Calculated properties

We ran PBE0-D3(BJ)//ωB97X-D3(BJ) on the reaction SiH2(PH3)(g) + e⁻ → SiH2⁻(g) + PH3(g) (remark: not checked against measurements) and found that its thermodynamic energy threshold E_thr at 0 K is -0.02 eV.
We ran r2SCAN-D4//ωB97X-D3(BJ) on gaseous SeOF2 (name: difluorooxoselenium) (remark: this method's mean absolute error is over its lab check's limit) and found that its adiabatic EA is 2.04 eV.